First-principles data

* gas-phase protolysis Cu(P(CH3)3)Cp + HI → Cu(P(CH3)3)I + CpH: transition-state theory with Eckart tunneling on ωB97M-V//ωB97X-D3(BJ) (remark: this method missed its lab check on rates) common logarithm of the limiting high-pressure reaction probability per collision at 100 °C -6.3, common logarithm of the limiting high-pressure reaction probability per collision at 200 °C -6.0, common logarithm of the limiting high-pressure reaction probability per collision at 300 °C -5.7, common logarithm of the limiting high-pressure reaction probability per collision at 400 °C -5.5
* clean Ta(110), surface Ta atom (bonded to 10 Ta, and to Hf of the adsorbate; 0.1 Å below the adsorbate-free surface's top heavy atom) beside the adsorbed product of the step Hf(NMe2)4 → Hf(NMe2)3* + NMe2*, 0.81 nm⁻² coverage: PBEsol ΔSCF on r2SCAN+rVV10 geometries (remark: its lab check passed, but had no case like this; the product may have lower forms) Ta 4f7/2 core-level binding energy relative to E$_{F}$ (calibrated against one experimental peak) 21.70 eV, Ta 4f7/2 relative binding energy (substrate line set to zero) 0.13 eV
* oxidative addition of CH$_{3}$OH to Rh(C$_{2}$H$_{4}$)$_{2}$(acac) in the gas phase, giving RhH(C$_{2}$H$_{4}$)$_{2}$(CH$_{3}$O)(acac), acac: acetylacetonate: ωB97X-D3(BJ) ΔS‡ (298 K, 1 bar, singlet path, vs. separated reactants) -164.5 J/(mol K), zero-point energy of the singlet transition state relative to the separated reactants -5.1 kJ/mol
* single Zr_Ru defect on a site 2.3 Å under the stepped (10-15) surface of Ru: rev-vdW-DF2 (remark: this method missed its lab check on pure metals) substitution energy of Zr for Ru relative to bulk Zr and bulk Ru -0.82 eV, solute segregation energy (zero at the corresponding site 3.9 Å deep, negative where this site is more stable) -0.21 eV
* ZrN (No. 225), vacancy-mediated migration of beryllium, occupying the N lattice site, associated with a missing N atom: DFT-r2SCAN (remark: not checked against measurements; activation energies built on it missed their lab check) 3D migration barrier 3.57 eV, E$_{saddle}$,max (solute hops) − E$_{min}$ (solute–vacancy pair) 3.57 eV
* outward diffusion of N at the Ti(0001) surface, 1.9 N atoms/nm², from its most stable site 2.15 to 4.3 Å deep to that up to 2.15 Å deep: BEEF-vdW on rescaled rev-vdW-DF2 geometries (remark: the same calculation in rev-vdW-DF2 missed its lab check; magnetic, but relaxed without spin) effective barrier for the overall process, ZPE not included 2.14 eV
* HCHO* → HCO* + H* on Ir(111) precovered with 2.9 CH$_{2}$CHCH$_{2}$/nm², slab area 1.03 × 10⁻¹⁴ cm² per cell: rev-vdW-DF2 (remark: this method missed its lab check on clean surfaces' barriers; the saddle is mainly another motion than the bond's breaking) transition-state energy relative to the adsorbed reactant 0.11 eV, reverse barrier referenced to the products adsorbed separately 0.74 eV
* amorphous Ga-Zn-O with Ga:Zn = 1:2, Zn atom (bonded to 4 O; 3.51 Å from the defect) at an O vacancy holding one H (charge +1; as H on metal; the missing O was bonded to 1 Ga and 3 Zn; nearest metals Ga at 1.8 Å, Zn at 2.0 Å, Zn at 2.3 Å, Zn at 3.1 Å and Ga at 3.4 Å): DFT-r2SCAN (remark: not checked against measurements; a learned potential made the glass; includes a lasting rearrangement of the glass; without the cell's charged background, about 0.2 eV higher per unit of positive charge; with the core hole its sign may differ) initial-state Zn 1s binding energy relative to the average for zinc in the defect-free film 0.41 eV, ΔE$_{B}$(Zn 1s, initial state) with respect to the same site in the defect-free cell 0.50 eV
* zinc-blende InP (F-43m), Na on In's site, net spin 0 μB at charge 0 and 1 μB at charge -1: HISS (remark: the spin is unsure; one vibration describes it poorly; from an extrapolated curve; such values missed their lab check) Huang–Rhys factor S for relaxation in charge state 0 from the geometry of charge state -1 46
* gaseous MnI(CO)3, name: tricarbonyliodomanganese: binary-encounter-Bethe (BEB) theory on G0W0 levels//ωB97X-D3(BJ) (remark: not checked against measurements; a ground state's spin is unsure) Maxwell-averaged electron ionisation rate coefficient ⟨σv⟩ at T$_{e}$ = 2 eV 5.6e-16 m³/s, Maxwell-averaged electron ionisation rate coefficient ⟨σv⟩ at T$_{e}$ = 3 eV 3.9e-15 m³/s, Maxwell-averaged electron ionisation rate coefficient ⟨σv⟩ at T$_{e}$ = 5 eV 2.3e-14 m³/s, Maxwell-averaged electron ionisation rate coefficient ⟨σv⟩ at T$_{e}$ = 10 eV 1.1e-13 m³/s
* alpha-quartz SiO$_{2}$ (No. 154), sulfur–zirconium defect pair ($\mathrm{S_{O}}$–$\mathrm{Zr_{Si}}$), minimum-energy configuration at every charge state: DFT-HSE06 (remark: not checked against measurements) (2+/+) thermodynamic transition level above the valence band edge 1.48 eV
* zinc-blende ZnSe (No. 216), iron in an interstitial position ($\mathrm{Fe_{i}}$), net charge: +1, number of unpaired electrons: 3: DFT-r2SCAN 4th to 6th shortest Fe–Se interatomic distance 2.89 Å, Fe–Se stretching force constant for the 4th to 6th nearest Se atoms 0.7 eV/Å²